Calculated properties

1. c-silicon, In(Si)-V(Si), charge 0, spin 1/2, about C2h symmetry, nucleus: Si with 4 Si at 2.36 to 2.38 Å, 3.93 Å from the atom with the most spin, mean of 2 alike: DD-PBE0 on HSE06 geometries (remark: sensitive to the k-mesh; the isotropic part lacks core polarization) isotropic ²⁹Si hyperfine coupling a -9.72 MHz, axial ²⁹Si hyperfine coupling b (A∥ = a + 2b) -1.88 MHz
2. low quartz (silica), Ir(i), charge +1, spin 1, about C2 symmetry, nucleus: Si with 4 O at 1.60 to 1.63 Å, 3.4 Å from the atom with the most spin, mean of 2 alike: r²SCAN on HSE06 geometries (remark: the isotropic part lacks core polarization) isotropic ²⁹Si hyperfine coupling a 1.19 MHz, axial ²⁹Si hyperfine coupling b (A∥ = a + 2b) -0.36 MHz